Simulation summary

1. TaZrHfS6, Br_{S} (next to 1 Hf and 2 Zr) in a sheet, substitution level 1/18: r²SCAN (remark: doubtful: the cells may differ in a second way, such as a distortion that only some of them made, so their differences needn't come from the stated change) relative change in area per atom 0.447 %
2. La2Rh3Zn [P63/mmc]: PET-OMat-S (machine-learned potential) Voigt–Reuss–Hill shear modulus 14.42 GPa, VRH-averaged elastic modulus E 41.39 GPa, elastic modulus C11 160.2 GPa, elastic modulus C12 62.76 GPa, elastic modulus C13 86.71 GPa, elastic modulus C33 165.4 GPa
3. ordered In0.8Ga0.2N [I-4, tetragonal], Si_{N} (next to 4 In), substitution level 1/15: r²SCAN substitutional energy 3.6 eV
4. ZrZn2F8 [C2/m, monoclinic]: HSE volume 13 Å³ per atom
5. PbCoRuO6 (11-20) surface [P312, trigonal], 10.1-Å-thick slab: GGA-PBEsol density of states within about 0.2 eV of the Fermi energy 0.335 states/eV per atom, spin polarization P close to the Fermi level -16.67 %, maximum local spin moment 1.602 μ_B
6. Ta4C2SbAs (11-20) surface [P-6m2, hexagonal], 8.3-Å-thick slab: r²SCAN density of states within about 0.2 eV of the Fermi energy 0.535 states/eV per atom
7. ZnGePAs [Cc], (010) surface, 3.9 Å film: WC E_vac − E_VBM 5.5 eV
8. ScTaO4 [P2/m]: r2SCAN+D3(BJ) length of lattice vector a 4.570 Å, b lattice parameter 3.133 Å, c-axis length 5.492 Å, mass density 6.122 g/cm³, average distance from each atom to its closest neighbor 2.004 Å, angle between the a and c axes of the conventional cell 90.51 deg